ferroelectric LN (R3c), La incorporated on the Li sublattice (LaLi), chemical potentials referenced to the elemental phases by rev-vdW-DF2 with HSE06 band edges (remark: not checked against measurements) -> defect formation energy E^f for a mid-gap Fermi level -3.69 eV, energetically most favorable charge state, Fermi level halfway between VBM and CBM 2 e
gas-phase reaction Ti(iPr)(OMe)3 → TiH(OMe)3 + propene by ωB97M(2)//PBE0-D3(BJ) (remark: not checked against measurements) -> enthalpy of reaction at 298 K 112.2 kJ/mol
gas-phase dissociative electron attachment e⁻ + TiCpMe → TiCp⁻ + CH3 by r2SCAN-D4//ωB97X-D3(BJ) (remark: not checked against measurements; a ground state's spin is unsure; an electronic state is unsure) -> 0 K thermochemical threshold energy 2.42 eV
monoclinic zirconium dioxide (P21/c), In incorporated on the Zr sublattice (InZr), total spin moment of 1 μB in the 0 charge state and 0 μB in the -1 charge state by HSE (remark: the same atoms are lower as another defect; such barriers missed their lab check, and real ones can be far lower) -> E_b,n (classical, CC diagram, q = 0 before capture) 1.25 eV
reaction of aqueous OH⁻ with Si(SiH3)3-F (a cluster model of Si after halogen etching) that breaks the Si-F bond, plus 3 explicit H2O, etchant conc. 1 M, proceeding associatively by PBE0-D3(BJ)/SMD//B3LYP-D4 (remark: this method missed its lab check; the change with temperature is unreliable; rough, as its top isn't a saddle) -> lg(k/s⁻¹) per bond from Eyring theory at 80 °C and c(etchant) = 1 mol/L 7.7
amorphous WO3 with 4.1 OH/nm² (model of the native oxide on W), reaction C2H3O2* + H2O → AcOH + OH* at a full inhibitor layer of acetic acid (bound by AcOH + OH* → C2H3O2* + H2O; 3.4 per nm²), 1.46 nm² surface unit cell, gas-phase pressure of 10 Pa by transition-state theory on rev-vdW-DF2//r2SCAN+rVV10 (remark: r2SCAN+rVV10 missed its lab check on layers' densities and losses; a higher saddle may lie on the way; one patch of a glass that a learned potential made; other bonds change too; the loss may only thin the layer) -> log10(r_net / s⁻¹) per site at 150 °C, competing reactions neglected -11.4, log10(r_net / s⁻¹) per site at 250 °C, competing reactions neglected -9.1, log10(r_net / s⁻¹) per site at 350 °C, competing reactions neglected -7.6, log10(r_net / s⁻¹) per site at 450 °C, competing reactions neglected -6.4
0.25 ML O(hcp)/Ru(0001)-(2×2), surface Ru atom (bonded to O and 9 Ru, and to Pt of the adsorbate; 1.1 Å below the adsorbate-free surface's top heavy atom; one of 2 alike) beside the adsorbed product of the step Pt(MeCp)Me3 → Pt(MeCp)Me2* + Me*, at a coverage of 0.99/nm² by r2SCAN on r2SCAN+rVV10 geometries (remark: the product may have lower forms) -> Ru Bader charge (ground state) 0.27 e, Bader charge on core-ionised Ru, counting the hole's positive charge -0.06 e
alpha-quartz silicon dioxide, S-Zr pair (SO–ZrSi), charge 0, atom: S with 1 Si at 2.05 Å and 1 Zr at 2.40 Å, part of the defect by HSE06 ΔSCF on r2SCAN geometries (remark: such values missed their lab check, which had only other elements) -> S 2p core-level binding energy shift relative to substitutional S on the O site in charge state 0 -0.63 eV